Ga2ScB3N6 in No. 8 was studied in PBEsol, where its static ε_r equals 14.4.